Calculated properties

hcp Cd (P63/mmc), -1.5% biaxial strain in the (10-10) plane
functional: RPBE+D3
calculated band gap E$_g$: 0.00 eV
measured: unstrained Cd (P63/mmc): band gap = 0 eV (a metal, no gap)